Calculated properties

r2SCAN meta-GGA run on hexagonal SiC (P6_3mc), Sc_Si at the Si core of the basal-plane 30° Shockley partial dislocation, 4H polytype, Burgers vector 1/3⟨1-100⟩, line along ⟨11-20⟩, glide plane (0001), core structure: glide set, with its core atoms paired along the line, one defect per 12.3 Å of line finished: Sc nearest-neighbour distance at the dislocation core (q = -1) = 2.14 Å, Löwdin charge on Sc at the dislocation core in charge state -1 = 1.09 e, distance of the lowest-energy site from the dislocation core centre, charge state -1 = 2.7 Å, ΔV/V (Voronoi) of its most favorable site in the clean core (q = -1) = 4.3 %